DFT results

Task: estimate the HSE06 on r2SCAN geometries result for an O atom (bonded to 1 In and 3 Zn at 1.93 to 2.14 Å) in a-In–Ga–Zn–O with cation ratio In:Ga:Zn = 1:3:2 (pristine, quenched model 3) (remark: such values missed their lab check; a learned potential made the glass).
Answer: C_Q(¹⁷O) -3.23 MHz

Q: What does HSE06 on r2SCAN geometries give for an O atom (bonded to 2 In and 1 Ga at 1.93 to 2.13 Å) in amorphous In-Ga-O with In:Ga = 2:1 (pristine, quenched model 1) (remark: such values missed their lab check; a learned potential made the glass)?
A: The C_Q(¹⁷O) is 5.68 MHz.

Q: What does r2SCAN give for an O atom (bonded to 2 In and 2 Ga; 3.37 Å from the defect) at an O vacancy (charge +2; the missing O was bonded to 2 In and 1 Ga; nearest metals In at 2.4 Å, In at 2.5 Å, Ga at 2.9 Å, Ga at 3.0 Å and Zn at 3.1 Å) in low-density amorphous InGaZnO4 (5.53 g/cm³) (remark: such values missed their lab check; a learned potential made the glass)?
A: The C_Q(¹⁷O) is 3.28 MHz and the η (EFG) is 0.34.

Q: What does LAK on r2SCAN geometries give for an O atom (bonded to 2 In and 1 Ga; 3.20 Å from the defect) at interstitial H (charge +1; as a hydroxyl; nearest metals In at 2.6 Å, Ga at 2.6 Å, In at 2.6 Å, Ga at 2.6 Å and In at 2.9 Å) in a-In–Ga–Zn–O with cation ratio In:Ga:Zn = 2:1:1 (remark: such values missed their lab check; a learned potential made the glass; includes a lasting rearrangement of the glass)?
A: The C_Q(¹⁷O) is 5.06 MHz.

Task: estimate the LAK on r2SCAN geometries result for an O atom (bonded to 4 In; 3.10 Å from the defect) at interstitial H (charge -1; as a hydroxyl; nearest metals Zn at 2.3 Å, Zn at 2.5 Å, Zn at 2.7 Å, In at 2.7 Å and In at 2.8 Å) in a-In–Ga–Zn–O with cation ratio In:Ga:Zn = 4:2:3 (remark: such values missed their lab check; a learned potential made the glass; it may ionize in a larger cell; metals trap two of the electrons, and in HSE06 such forms are almost never as stable as charge +1).
Answer: C_Q(¹⁷O) -2.13 MHz

Q: What does r2SCAN give for an O atom (bonded to 2 In and 2 Zn; 3.75 Å from the defect) at an O vacancy holding two H (charge +2; as one H on metal and a hydroxyl; the missing O was bonded to 4 In; nearest metals In at 1.9 Å, In at 2.2 Å, In at 2.3 Å, In at 2.3 Å and Zn at 3.5 Å) in amorphous In-Zn-O with In:Zn = 1:1 (remark: such values missed their lab check; a learned potential made the glass)?
A: The C_Q(¹⁷O) is 3.54 MHz and the η (EFG) is 0.59.

Q: What does r2SCAN with semicore states give for an O atom (bonded to 3 In and 1 Ga at 2.13 to 2.27 Å) in amorphous In-Ga-Zn oxide (In:Ga:Zn = 3:1:1) (defect-free, quenched sample 2) (remark: such values missed their lab check; a learned potential made the glass)?
A: The C_Q(¹⁷O) is 1.95 MHz.

Q: What does HSE06 on r2SCAN geometries give for an O atom (bonded to 1 In, 1 Ga and 1 Zn at 1.83 to 2.07 Å) in a-In–Ga–Zn–O with cation ratio In:Ga:Zn = 1:1:2 (pristine, quenched model 3) (remark: such values missed their lab check; a learned potential made the glass)?
A: The C_Q(¹⁷O) is 5.40 MHz.

Task: estimate the LAK on r2SCAN geometries result for an O atom (bonded to 3 Ga; 3.27 Å from the defect) (the lower in coupling of 2 such) at interstitial H (charge +1; as a hydroxyl; nearest metals Ga at 2.4 Å, Ga at 2.5 Å, Ga at 2.6 Å, Ga at 2.7 Å and Ga at 3.2 Å) in amorphous Ga2O3 (remark: such values missed their lab check; a learned potential made the glass).
Answer: C_Q(¹⁷O) -2.58 MHz

Q: What does HSE06 on r2SCAN geometries give for an O atom (bonded to 3 In; 2.43 Å from the defect) at an O vacancy holding two H (charge 0; as two H on metals; the missing O was bonded to 2 In and 2 Zn; nearest metals In at 2.1 Å, Zn at 2.2 Å, Zn at 2.3 Å, In at 2.3 Å and Zn at 3.3 Å) in amorphous In-Zn oxide (In:Zn = 2:1) (remark: such values missed their lab check; a learned potential made the glass)?
A: The C_Q(¹⁷O) is 4.51 MHz.

Q: What does r2SCAN give for an O atom (bonded to 1 In and 3 Zn; 2.76 Å from the defect) at interstitial H (charge -1; as H on metal; nearest metals Zn at 1.6 Å, Zn at 1.8 Å, In at 2.2 Å, Zn at 2.6 Å and Zn at 3.4 Å) in amorphous In-Zn-O with In:Zn = 1:3 (remark: such values missed their lab check; a learned potential made the glass; usually not the lowest form at this charge; includes a lasting rearrangement of the glass)?
A: The C_Q(¹⁷O) is 1.37 MHz and the η (EFG) is 0.53.

Q: What does r2SCAN give for an O atom (bonded to 2 Ga and 2 Zn; 3.52 Å from the defect) at interstitial H (charge -1; as a hydroxyl; nearest metals Zn at 2.5 Å, Zn at 2.6 Å, Zn at 2.7 Å, Ga at 2.8 Å and Ga at 2.8 Å) in amorphous In-Ga-Zn oxide (In:Ga:Zn = 1:3:6) (remark: such values missed their lab check; a learned potential made the glass; metals trap two of the electrons, and in HSE06 such forms are almost never as stable as charge +1)?
A: The C_Q(¹⁷O) is 2.85 MHz and the η (EFG) is 0.08.